First-principles data

## amorphous Si3N4 with 4.3 NH2 and 4.3 NH per nm², reaction RuO4 → RuO4* (in which the surface's Si-N bond parts) at a full inhibitor layer of benzenethiol (bound by PhSH + NH2* → C6H5S* + NH3; 3.4 per nm²), 1.16 nm² cell, gas at 10 Pa
transition-state theory on optB88-vdW//r²SCAN+rVV10 results
remark: not checked against measurements; from a constrained structure, not a true saddle; its edge-sharing tetrahedra may be unusually reactive; one patch of a glass that a learned potential made; the final products' energy is unknown; the slab has a lower form; with estimated vibrations
log10 of the net rate per site in s⁻¹, ignoring competing reactions (150 °C): -32.1
log10 of the net rate per site in s⁻¹, ignoring competing reactions (250 °C): -25.8
log10 of the net rate per site in s⁻¹, ignoring competing reactions (350 °C): -21.5

## amorphous Al₂O₃ film on a β-Ga₂O₃(2̄01) substrate, model's 27 Al atoms bonded to four O in the amorphous Al2O3 in a stack
PBEsol on HSE06 geometries results
remark: atoms' shifts narrowly missed their lab check; one small model of the interface; the glass has partly ordered; the frozen core made Al's shifts 12% off in test molecules
mean initial-state Al 2p binding-energy shift (relative to the mean line inside the amorphous Al2O3): 0.10 eV
lowest initial-state Al 2p binding-energy shift (relative to the mean line inside the amorphous Al2O3): -0.46 eV
highest initial-state Al 2p binding-energy shift (relative to the mean line inside the amorphous Al2O3): 0.58 eV

## β-Ga₂O₃ in #12, Ga vacancy, Ga site, CN = 4 (O), d_avg = 1.84 Å, M = 2 μB (q = -1), 1 μB (q = -2), metastable at q = -2
hybrid DFT (HSE06) results
remark: one charge is never the lowest (negative U); the carrier changes its orbital on the way; from an extrapolated curve; such barriers missed their lab check, and real ones can be far lower
classical capture barrier from the configuration-coordinate curves (electron capture at charge -1): 0.09 eV

## Mo adatom on Mo/Si-terminated A15 Mo3Si(211), ideal bulk truncation, energetically most favorable termination
DFT-PBEsol results
remark: the same calculation in r2SCAN missed its lab check on pure metals' adatoms; this ideal face wouldn't be stable in equilibrium
migration barrier (along [01-1]): 1.90 eV
activation energy of diffusion, formation plus migration (along [01-1], stoichiometric crystal at 300 °C): 2.71 eV
migration barrier (across [01-1]): 1.55 eV
activation energy of diffusion, formation plus migration (across [01-1], stoichiometric crystal at 300 °C): 2.36 eV
migration barrier counted from the lowest metastable state on its path (across [01-1]): 0.80 eV